Simulation summary

In5RuZr [P4/mmm] by r2SCAN -> rigidity modulus 41.9 GPa, tensile modulus 110 GPa, Poisson's ratio 0.31, density ρ 8.41 g/cm3, K 96.4 GPa, universal anisotropy index A^U 0.15
TaAg3Te2Se2 [Cmm2] by r2SCAN+rVV10 -> rigidity modulus 10.5 GPa, tensile modulus 27.4 GPa, Poisson's ratio 0.31, density ρ 6.25 g/cm3, K 23.8 GPa, universal anisotropy index A^U 0.97
Sc4Ga2O [P21/m] by r2SCAN -> rigidity modulus 39.7 GPa, tensile modulus 101 GPa, Poisson's ratio 0.28, density ρ 4.11 g/cm3, K 75.5 GPa, universal anisotropy index A^U 2.1
NiBiSr2O6 [P2_1/c] by r2SCAN+U -> rigidity modulus 56.2 GPa, tensile modulus 146 GPa, Poisson's ratio 0.30, density ρ 6.91 g/cm3, K 121 GPa, universal anisotropy index A^U 0.52
Tutton salt Tl2Mg(SO4)2·6H2O by r2SCAN -> rigidity modulus 9.1 GPa, tensile modulus 24.7 GPa, Poisson's ratio 0.35, density ρ 3.60 g/cm3, K 27.0 GPa, universal anisotropy index A^U 0.94; vs measured: density 3.573 g/cm³ (293 K)
MnTiP2O8 [P2_1/m] by r2SCAN+U -> rigidity modulus 39.5 GPa, tensile modulus 94.6 GPa, Poisson's ratio 0.20, density ρ 3.33 g/cm3, K 51.3 GPa, universal anisotropy index A^U 0.79
LaRhPd2Ga4 [R-3m] by r2SCAN -> rigidity modulus 44.5 GPa, tensile modulus 118 GPa, Poisson's ratio 0.32, density ρ 8.53 g/cm3, K 107 GPa, universal anisotropy index A^U 1.9
RuVCl6 [P31m] by r2SCAN+U+rVV10 -> rigidity modulus 9.4 GPa, tensile modulus 24.1 GPa, Poisson's ratio 0.28, density ρ 3.26 g/cm3, K 15.2 GPa, universal anisotropy index A^U 5.3
Ga5CuPtSr [Imm2] by r2SCAN -> rigidity modulus 41.0 GPa, tensile modulus 105 GPa, Poisson's ratio 0.28, density ρ 7.87 g/cm3, K 80.0 GPa, universal anisotropy index A^U 0.19
Zn2IrNi9 [P4/mmm] by r2SCAN -> rigidity modulus 92.9 GPa, tensile modulus 242 GPa, Poisson's ratio 0.30, density ρ 10.5 g/cm3, K 205 GPa, universal anisotropy index A^U 1.1
Y3K9Si12O32F2 [P-1] by r2SCAN -> rigidity modulus 34.2 GPa, tensile modulus 86.0 GPa, Poisson's ratio 0.26, density ρ 2.86 g/cm3, K 58.0 GPa, universal anisotropy index A^U 0.42
L10 IrTa by r2SCAN -> rigidity modulus 116 GPa, tensile modulus 309 GPa, Poisson's ratio 0.33, density ρ 19.6 g/cm3, K 296 GPa, universal anisotropy index A^U 0.79
K2PdSe2 [Immm] by r2SCAN+rVV10 -> rigidity modulus 17.6 GPa, tensile modulus 45.1 GPa, Poisson's ratio 0.28, density ρ 4.30 g/cm3, K 33.1 GPa, universal anisotropy index A^U 1.3
Ba4As [Cm] by r2SCAN+rVV10 -> rigidity modulus 7.7 GPa, tensile modulus 19.7 GPa, Poisson's ratio 0.29, density ρ 4.15 g/cm3, K 14.9 GPa, universal anisotropy index A^U 3.1
Mn3MgCuO8 [Cm] by r2SCAN+U -> rigidity modulus 55.7 GPa, tensile modulus 147 GPa, Poisson's ratio 0.32, density ρ 4.51 g/cm3, K 133 GPa, universal anisotropy index A^U 1.4
SnPdEu [Pnma] by r2SCAN -> rigidity modulus 25.9 GPa, tensile modulus 69.4 GPa, Poisson's ratio 0.34, density ρ 8.81 g/cm3, K 72.6 GPa, universal anisotropy index A^U 0.36
ScHfCoCu [F-43m] by r2SCAN -> rigidity modulus 56.9 GPa, tensile modulus 148 GPa, Poisson's ratio 0.30, density ρ 8.86 g/cm3, K 121 GPa, universal anisotropy index A^U 0.20
YbCsS2 [R-3m] by r2SCAN+rVV10 -> rigidity modulus 26.8 GPa, tensile modulus 67.2 GPa, Poisson's ratio 0.25, density ρ 5.50 g/cm3, K 45.2 GPa, universal anisotropy index A^U 0.69
SnFe2P [Pmmn] by r2SCAN -> rigidity modulus 68.0 GPa, tensile modulus 164 GPa, Poisson's ratio 0.20, density ρ 7.27 g/cm3, K 89.6 GPa, universal anisotropy index A^U 0.78
ZnZr2La [P4mm] by r2SCAN -> rigidity modulus 28.0 GPa, tensile modulus 73.0 GPa, Poisson's ratio 0.30, density ρ 6.60 g/cm3, K 61.2 GPa, universal anisotropy index A^U 1.4
InMg3Y2 [Fmmm] by r2SCAN -> rigidity modulus 34.9 GPa, tensile modulus 84.6 GPa, Poisson's ratio 0.21, density ρ 3.91 g/cm3, K 48.3 GPa, universal anisotropy index A^U 0.17
MgNbPd6 [P4/mmm] by r2SCAN -> rigidity modulus 79.9 GPa, tensile modulus 208 GPa, Poisson's ratio 0.30, density ρ 10.3 g/cm3, K 176 GPa, universal anisotropy index A^U 0.73
MnTi3C2As2 [P3m1] by r2SCAN -> rigidity modulus 99.7 GPa, tensile modulus 250 GPa, Poisson's ratio 0.25, density ρ 6.05 g/cm3, K 167 GPa, universal anisotropy index A^U 0.71
BaVF6 [P-1] by r2SCAN+U -> rigidity modulus 19.6 GPa, tensile modulus 50.7 GPa, Poisson's ratio 0.29, density ρ 4.52 g/cm3, K 39.9 GPa, universal anisotropy index A^U 2.3